At the PBE+D3(BJ) level, a 2D form of Ge1 S1 Se1 (P2/m, monoclinic) (1 layer) shows a formation energy of -0.17 eV per atom. At the PBE level, the In_Si defect (site 2 of 2) in Ni1 Pt1 Si2 (Pmn2_1, orthorhombic) (25% In) shows a density of states within about 0.4 eV of the Fermi level of 0.393 states/eV per atom. At the WC level, the (11-20) surface of O3-NaCoO2 (R-3m) (8.7 Å film) shows a work function of 3.06 eV. According to HSE06@PBE, Al1 Ga1 N2 (P3m1, trigonal) has a calculated smallest direct gap of 3.970 eV. According to LDA, the (11-20) surface of In2Al3Sb5 (R3m) (6.7 Å film) has an electron affinity of 4.89 eV. At the PBEsol level, Ge substituting for Bi in NdBi2O4Br (P4/mmm) (1 in 8) shows a lattice constant a of 3.882 Å, a lattice constant c of 9.080 Å, a mean distance from the doped site to its 4 nearest neighbours of 2.128 Å and a change in volume per atom of -1.939 %. According to PET-OMAD-S (machine-learned potential), Ge2 Sb1 (P2, monoclinic) has a formation energy of 0.18 eV per atom. At the PBEsol level, the (100) surface of Na3 Sn1 (I4/mmm, tetragonal) (4.8 Å film) shows a mean distance to the nearest neighbour of 3.163 Å, a distance between the film's outermost nuclei of 3.780 Å and a shortest distance between two atoms of 3.116 Å.